With PET-MAD-S 1.6 (machine-learned potential), we obtain for LiInTaP3 (space group Ama2) (remark: doubtful: it relaxed to a cell whose proportions differ from the given one's by over 8%) a lowest zone-center optical phonon frequency (negative if imaginary) of 43.34 cm⁻¹. With LAK, we obtain for hexagonal diamond Si ((10-10)-plane biaxial strain: -1%) a lowest zone-center optical phonon frequency (negative if imaginary) of 128.2 cm⁻¹. Calculations on Hf2 Nb1 Zr1 (space group Pmm2) with PET-OMAD-S (machine-learned potential) yield a lowest zone-center optical phonon frequency (negative if imaginary) of 38.02 cm⁻¹. With GFN1-xTB (tight binding), we obtain for NbW2MoSe8 (space group Pmm2) a lowest zone-center optical phonon frequency (negative if imaginary) of 18.29 cm⁻¹. Calculations on ordered W0.5Mo0.5S2 (space group P-6m2) ((0001)-plane biaxial strain: +2%) with PBE+D3(BJ) yield a lowest zone-center optical phonon frequency (negative if imaginary) of 32.14 cm⁻¹, an average electronic part of the relative permittivity of 12.47 and a long-wavelength refractive index n∞ averaged over polarisation directions of 3.532. Calculations on a sheet of I2 Pb1 with DFT-r2SCAN yield a lowest zone-center optical phonon frequency (negative if imaginary) of 54.72 cm⁻¹. With EAM (force field), we obtain for Ta1 W2 (space group Fmmm) ((001)-plane biaxial strain: +1.5%) a lowest zone-center optical phonon frequency (negative if imaginary) of 87.96 cm⁻¹. Calculations on Mo1 N2 Zr1 (space group P-3m1) with DFT (LDA) yield a lowest zone-center optical phonon frequency (negative if imaginary) of 184.8 cm⁻¹. Calculations on Ag3 Zn1 (space group Pm-3m) with CHGNet 0.3.0 (machine-learned potential) yield a lowest zone-center optical phonon frequency (negative if imaginary) of 78.94 cm⁻¹. With MACE-MPA-0 (machine-learned potential), we obtain for Al1 As1 Ga1 N1 (space group P3m1) (constrained to the GaAlNP lattice) a lowest zone-center optical phonon frequency (negative if imaginary) of 130.3 cm⁻¹. With GFN1-xTB (tight binding), we obtain for Ga8As7P (space group P3m1) a lowest zone-center optical phonon frequency (negative if imaginary) of 26.25 cm⁻¹. With DFT-r2SCAN, we obtain for wurtzite InSb a lowest zone-center optical phonon frequency (negative if imaginary) of 31.54 cm⁻¹.